{"compound": "CoPTe", "space_group": "Pmn21", "method": "r2SCAN meta-GGA", "E_f [eV atom⁻¹]": -0.25}
{"compound": "TiNbPdZn", "space_group": "P4mm", "method": "PET-OMAD-S (machine-learned potential)", "E_f [eV atom⁻¹]": -0.31}
{"compound": "NaLiPbGeCl6", "space_group": "R3", "method": "r2SCAN meta-GGA", "E_f [eV atom⁻¹]": -1.49}
{"compound": "Zr3GaN", "space_group": "Cmcm", "method": "DFT (PBEsol)", "E_f [eV atom⁻¹]": -1.19}
{"compound": "Ti4FeRu3Al8", "space_group": "P-43m", "method": "vdW-DF2", "E_f [eV atom⁻¹]": -0.50}
{"compound": "Mg9Si5", "space_group": "P63/m", "method": "TM", "remark": "doubtful: it includes the strain energy of another functional's geometry", "E_f [eV atom⁻¹]": -0.14}
{"compound": "half-Heusler ZrNiGe", "space_group": "F-43m", "method": "vdW-DF", "remark": "doubtful: it includes the strain energy of another functional's geometry", "E_f [eV atom⁻¹]": -0.69}
{"compound": "WSnS4", "space_group": "Cm", "system": "nanosheet, 1 layer thick", "method": "DFT-LDA", "remark": "doubtful: it includes the strain energy of another functional's geometry", "E_f [eV atom⁻¹]": -0.39}
{"compound": "Nb2VSi2", "space_group": "P4/mbm", "method": "HSE06 hybrid DFT", "remark": "doubtful: it includes the strain energy of another functional's geometry", "E_f [eV atom⁻¹]": -0.73}
{"compound": "CrAlSe3", "space_group": "P21/m", "method": "SevenNet-0 (machine-learned potential)", "remark": "doubtful: it includes the strain energy of another functional's geometry", "E_f [eV atom⁻¹]": -0.68}
{"compound": "IrNiCuAl2Ga", "space_group": "I4mm", "method": "r2SCAN meta-GGA", "E_f [eV atom⁻¹]": -0.52}
{"compound": "CaNiCu4", "space_group": "P-6m2", "method": "DFT (PBEsol)", "E_f [eV atom⁻¹]": -0.12}
{"compound": "Fe3Pd2Pt2Ni2", "space_group": "Cm", "method": "DFT (PBEsol)", "E_f [eV atom⁻¹]": -0.10}
{"compound": "TiMo3", "space_group": "Cmmm", "method": "DFT-LDA", "remark": "doubtful: it includes the strain energy of another functional's geometry", "E_f [eV atom⁻¹]": -0.07}
{"compound": "Ca2RuGa3", "space_group": "P63/mmc", "method": "r2SCAN meta-GGA", "E_f [eV atom⁻¹]": -0.52}
{"compound": "Sr4Pt2Pd", "space_group": "R-3m", "method": "r2SCAN+SOC", "E_f [eV atom⁻¹]": -0.68}
{"compound": "Cu2CrS4", "space_group": "I-42m", "method": "HSE06 hybrid DFT", "remark": "doubtful: it includes the strain energy of another functional's geometry", "E_f [eV atom⁻¹]": -0.25}
{"compound": "TlHgAsS3", "space_group": "Cmce", "method": "DFT (PBEsol)", "E_f [eV atom⁻¹]": -0.23}
{"compound": "SrTaIr2Al", "space_group": "I-4m2", "method": "PET-OMat-S (machine-learned potential)", "E_f [eV atom⁻¹]": -0.61}
{"compound": "Bi3AsSe2", "space_group": "C2/c", "method": "PET-OMat-S (machine-learned potential)", "remark": "doubtful: it relaxed to a cell whose proportions differ from the given one's by over 8%", "E_f [eV atom⁻¹]": -0.11}
{"compound": "Cs4BeP2", "space_group": "R-3m", "method": "vdW-DF3-opt1", "E_f [eV atom⁻¹]": -0.46}
{"compound": "CaB2C2", "space_group": "I4/mcm", "method": "DFT (PBEsol)", "E_f [eV atom⁻¹]": -0.35}
{"compound": "Be2SnSiAs4", "space_group": "I-4", "method": "r2SCAN meta-GGA", "E_f [eV atom⁻¹]": -0.26}
{"compound": "Ni2ZrGe2", "space_group": "P4/nmm", "method": "TM", "remark": "doubtful: it includes the strain energy of another functional's geometry", "E_f [eV atom⁻¹]": -0.66}